{"compound": "monoclinic KTaS5", "space_group": "P21/c, monoclinic", "system": "Se substituting for S (SeS), crystallographic site 4e, x/a = 0.45, y/b = 0.08, z/c = 0.05", "method": "r2SCAN with HSE06 band edges", "remark": "further charges may be stable", "(+/0) thermodynamic transition level above the valence band edge [eV]": 0.12, "donor ionization energy (+/0) [eV]": 2.30}
{"compound": "beta-Ga2O3", "space_group": "C2/m", "system": "S on O's site next to Si on Ga's site", "method": "hybrid DFT (HSE06)", "(3+/+) thermodynamic transition level above the valence band edge [eV]": 1.18, "(3+/+) thermodynamic transition level below the conduction band edge [eV]": 3.00}